Computed values

Within r2SCAN, amorphous W0.45Mo0.05Si0.1B0.4 (remark: a learned potential made the glass) is found to have a density of 13.25 g/cm³, a mean coordination of 10.7, a mean bond length of 2.536 Å and a formation energy of 0.0417 eV/atom.

Within r2SCAN+rVV10, glassy B15.2Na10.2Si9Ge6.6O59 (remark: a learned potential made the glass) is found to have a density of 2.599 g/cm³, a Young's modulus of 43.0 GPa, a mean coordination of the cations of 4.11, a mean bond length of 1.846 Å and a formation energy of -2.42 eV/atom.

Within r2SCAN, amorphous Fe0.73Co0.15B0.12 (remark: a learned potential made the glass) is found to have a density of 7.653 g/cm³, a mean coordination of 12.5, a mean bond length of 2.511 Å and a formation energy of 0.0549 eV/atom.

Within r2SCAN+rVV10, amorphous silicon boron magnesium oxynitride (B/(Si+B+Mg) = 0.35, Mg/(Si+B+Mg) = 0.11, N/(N+O) = 0.5) (remark: a learned potential made the glass) is found to have a density of 2.471 g/cm³, a Young's modulus of 115 GPa, a mean coordination of the cations of 3.66, a mean bond length of 1.669 Å and a formation energy of -1.85 eV/atom.

Within a learned potential, amorphous Ta0.44Si0.36La0.2O2.12 is found to have a density of 5.410 g/cm³, a number density of 67.11 atoms/nm³ and a mean coordination of the cations of 5.371.

amorphous silicon yttrium aluminum oxynitride (Y/(Si+Y+Al) = 0.25, Al/(Si+Y+Al) = 0.08, N/(N+O) = 0.25) was studied in r2SCAN+rVV10 (remark: a learned potential made the glass), where its density equals 3.300 g/cm³, its Young's modulus equals 111 GPa, its mean coordination of the cations equals 4.61, its mean bond length equals 1.903 Å and its formation energy equals -2.68 eV/atom.

amorphous La0.73Ta0.17Hf0.1O1.72 was studied in r2SCAN+rVV10 (remark: a learned potential made the glass), where its density equals 7.017 g/cm³, its Young's modulus equals 88.9 GPa, its mean coordination of the cations equals 6.74, its mean bond length equals 2.376 Å and its formation energy equals -3.65 eV/atom.

Within r2SCAN+rVV10, amorphous Hf0.53Nb0.47O2.235 (remark: a learned potential made the glass) is found to have a density of 6.842 g/cm³, a Young's modulus of 102 GPa, a mean coordination of the cations of 6.06, a mean bond length of 2.045 Å and a formation energy of -3.28 eV/atom.